DFT results

optB86b-vdW on r²SCAN geometries run on TaN (P-6m2, no. 187), solute La atoms, rich limits set by the pure elements or spontaneous vacancies, ignoring other compounds (remark: the same calculation in r2SCAN missed its lab check; a structure wasn't relaxed in its final electronic state; may not be converged with the cell's size; this route is in doubt) finished: activation energy for Ta-vacancy-mediated diffusion at equilibrium under Ta-rich conditions, referenced to the most stable site = 6.02 eV, equilibrium activation energy for diffusion by the Ta vacancy mechanism, relative to its most stable site (N-rich limit) = 3.35 eV